First-principles data

rev-vdW-DF2 predicts that out-diffusion of nitrogen at the stepped (321) surface of molybdenum (5.4 N/nm² adlayer (3 per cell), initial state: weakest-bound atom at its most stable site up to 2.15 Å deep, final state: at its most stable surface site, others adsorbed throughout) (remark: not checked against measurements; a whole plane shifted sideways, so it may depend on the slab's size; the highest saddle may be that of a move along the surface; the saddle leads to a state with another adatom moved; not the effective barrier, as the route passes a lower minimum that would trap the atom) has an E$_{TS}$ − E$_{IS}$ without zero-point energy of 0.65 eV.
r2SCAN+rVV10 predicts that a Xe atom (bonded to 2 F) of intact adsorbed XeF2 on monoclinic ZrO$_2$(-111) hydroxylated to 4.5 bridged OH groups/nm² (coverage = 0.75/nm2) (remark: at best metastable, as a reacted form is lower) has a minimum Xe–F bond length of 1.97 Å, a longest Xe–F bond length of 2.07 Å and a height h above the top non-H atom of the adsorbate-free slab of 1.7 Å.
r2SCAN with HSE06 band edges gives Mn$_\text{Al}$ in ordered In$_{0.25}$Al$_{0.75}$P (space group P-43m) (alloy with an ordered atomic arrangement) (remark: this method missed its lab check) a highest stable charge state of 1 e and a q$_{min}$ (lowest stable charge state) of -1 e.
HSE06 on r2SCAN geometries predicts that W_Mg-doped MgZnO$_2$ (Pmc21) at 12.5% site fraction, 2.6×10²¹ W/cm³ (ordered alloy, periodically repeated neutral dopants, lattice constants fixed at the undoped r2SCAN values, no SOC) (remark: not checked against measurements; the host is distorted throughout the cell) has a magnetic moment per dopant atom of 2 μ_B, an atom-resolved magnetic moment M(W) of 1.38 μ_B and a magnetic moment on the nearest neighbors of W of 0.20 μ_B.
r2SCAN+rVV10 gives a single zinc adatom at the B-type step edge, with its triangular microfacet, on hafnium (0001) (remark: this method missed its lab check on metal adatoms; the slab's magnetism may be an artefact) an adsorption energy at the step foot, relative to the free atom (negative = bound) of -2.459 eV.
RPBE//rev-vdW-DF2 predicts that Si$_2$Cl$_6$(ads) → SiCl$_2$SiCl$_3$(ads) + Cl(ads) on Si-terminated NbSi$_2$(10-12), N(CH$_3$)$_2$-precovered at 3.3 nm⁻² (simulation cell of 1.53 nm² in the surface plane) (remark: the layer rearranges into a higher form than its reference, and a lower one may exist; the search may have missed a lower arrangement of the layer; getting through the layer probably has a higher barrier; it binds differently on the clean surface) has a change in transition-state energy from the clean surface, with both energies relative to the gas of 0.60 eV.
r²SCAN gives O$_\text{i}$ migration in W$_2$C (tungsten hemicarbide) (space group P-31m) (highest-energy transition state of (001) in-plane migration, O with 6 W and 2 C neighbors) a shortest O-W interatomic distance of 2.04 Å, a shortest O-C interatomic distance of 2.49 Å, a d(O–nearest ideal W site) of 1.80 Å and a jump length of O of 0.99 Å.
r2SCAN-D4/SMD//B3LYP-D4 gives the HF-mediated aqueous cleavage, with H$_3$O⁺, of the Si-Si bond of Si(OH)F-Si on a cage edge, in a ten-atom silicon cluster model capped with H mimicking a (100) face (3 additional explicit water molecules, 1 M preassociated etchant, associative pathway) (remark: this method missed its lab check; the change with temperature is unreliable) a log10 k (Eyring, per bond, k in s⁻¹, 80 °C, 1 M preassociated etchant) of -2.0.